Q: What does PET-OMAD-S (machine-learned potential) give for N-site C (site 1 of 4) in W4NbTiN6 (space group Pmm2, no. 25) (1 out of 12)?
A: The energy of substitution is 0.82 eV.

Task: estimate the TM result for Rb-site Sr (6-fold site) in RhRb3H6 (space group Fm-3m, no. 225) (1 out of 12).
Answer: energy of substitution 0.77 eV

Task: estimate the r2SCAN result for Zn-site Al in InZnHf4N2 (space group P-6m2, no. 187) (1 out of 4).
Answer: energy of substitution -0.37 eV

Q: What does optB88-vdW give for Fe substituting for Ni in MnNiN2 (space group I-42d) (1 in 8) (remark: doubtful: it includes the strain energy of another functional's geometry)?
A: The energy of substitution is -0.76 eV.

Task: estimate the r2SCAN result for As-site Zn (9-fold site) in Pd6CaAs4 (space group P-6m2, no. 187) (1 out of 12).
Answer: energy of substitution -0.69 eV

Q: What does MACE-MPA-0 (machine-learned potential) give for Sn-site In (site 2 of 4) in SnGe2 (space group Pmm2, no. 25) (1 out of 8)?
A: The energy of substitution is 0.07 eV.

Task: estimate the r²SCAN+SOC result for V substituting for W (site 2 of 2) in Ta2W3C5 (space group Cm) (1 in 9).
Answer: energy of substitution 0.24 eV

Q: What does PBEsol give for Si-site Mg in β-molybdenum disilicide (1 out of 18)?
A: The energy of substitution is 1.10 eV.

Task: estimate the PBEsol result for Sn-site Bi (site 1 of 3) in Sn5CdTe6 (space group C2/m, no. 12) (1 out of 15) (remark: doubtful).
Answer: energy of substitution 0.35 eV

Task: estimate the PBEsol result for Br-site S in rock-salt rubidium bromide (space group Fm-3m, no. 225) (1 out of 16).
Answer: energy of substitution 3.33 eV

Q: What does HSE06 give for Ca-site Ba in CoCa2C (space group I-42d, no. 122) (1 out of 12)?
A: The energy of substitution is 0.51 eV.

Q: What does PBEsol give for Au-site Pt (next to 10 Ag and 2 Au) in Ag7Au3 (space group P-1, no. 2) (1 out of 9)?
A: The energy of substitution is 0.15 eV.